[GGA-PBEsol] orthorhombic IrMoO5 (Amm2), -0.8% biaxial strain in the (001) plane: density of states within about 0.2 eV of the Fermi level = 0.260 states/eV per atom, energy relative to the unstrained cell = 3.375 meV/atom, mean in-plane stress, positive in tension = -4.854 GPa
[SCAN] monoclinic WMo2Pt6 (C2/m), -2.4% uniaxial strain along [001], other dimensions held: density of states within about 0.2 eV of the Fermi level = 0.507 states/eV per atom
[GGA-PBEsol] orthorhombic Fe5Ni3 (Cmmm): density of states within about 0.2 eV of the Fermi level = 0.796 states/eV per atom, spin polarisation near the Fermi level = -55.74 %, largest spin moment on one atom = 2.700 μB
[DFT-LDA] tetragonal LaMgSi (I41md): density of states within about 0.2 eV of the Fermi level = 0.832 states/eV per atom
[GGA-PBEsol] TaSe2, nanosheet, +2% biaxial strain in its plane: density of states within about 0.2 eV of the Fermi level = 0.803 states/eV per atom, energy relative to the unstrained cell = 10.48 meV/atom, mean in-plane stress, positive in tension = 2.586 N/m
[GGA-PBEsol] tetragonal Sr2TaSnO6 (P4/mmm) (remark: doubtful): density of states within about 0.2 eV of the Fermi level = 0.100 states/eV per atom
[GGA-PBE] tetragonal CoFe3 (P4/mmm): density of states within about 0.2 eV of the Fermi level = 0.563 states/eV per atom, mean Fermi velocity = 3.634 10⁵ m/s, spin polarisation near the Fermi level = -10.27 %, largest spin moment on one atom = 2.605 μB
[GGA-PBEsol] tetragonal LiLaTa2O6 (P4/mmm): density of states within about 0.2 eV of the Fermi level = 0.274 states/eV per atom
[GGA-PBEsol] tetragonal SrReSbBi (I4/mmm): density of states within about 0.2 eV of the Fermi level = 0.689 states/eV per atom
[SCAN] HfSi3C2Ge2 (P3m1), at 8 GPa: density of states within about 0.2 eV of the Fermi level = 0.241 states/eV per atom
[GGA-PBE] tetragonal Mg2PdZn (P4/mmm), +1% uniaxial strain along [001], other dimensions held: density of states within about 0.2 eV of the Fermi level = 0.318 states/eV per atom, energy relative to the unstrained cell = 0.540 meV/atom, uniaxial stress, positive in tension = 0.911 GPa
[DFT-LDA] tetragonal TiNiSi2 (P4/mmm), +1.5% biaxial strain in the (001) plane: density of states within about 0.2 eV of the Fermi level = 0.467 states/eV per atom, energy relative to the unstrained cell = 4.911 meV/atom, mean in-plane stress, positive in tension = 4.160 GPa
[r2SCAN meta-GGA] rhombohedral Sn2PbSi (R3m), on the lattice of Sn2GeSi: density of states within about 0.2 eV of the Fermi level = 0.054 states/eV per atom
[RPBE] trigonal ordered In0.75Ga0.25Sb (P3m1) (remark: doubtful): density of states within about 0.2 eV of the Fermi level = 0.025 states/eV per atom
[MS2] monoclinic PdPt3SiGe3 (Pm): density of states within about 0.2 eV of the Fermi level = 0.274 states/eV per atom
[PBE+D3(BJ)] trigonal SnNb2S6 (P-3m1), on the lattice of SnPt2S6: density of states within about 0.2 eV of the Fermi level = 0.600 states/eV per atom